DFT results

| Compound | Space group | Functional | Result |
|---|---|---|---|
| Zr5C4N | #12 | r2SCAN | lattice constant a 5.747 Å; lattice parameter b 3.318 Å; cell parameter along the c axis 13.66 Å |
| BaSrTl4O4 | P2/m | r²SCAN+D3(BJ) | mean Sr–neighbor distance (6 nearest neighbors) 2.552 Å; mean Ba–neighbor distance (6 nearest neighbors) 2.649 Å |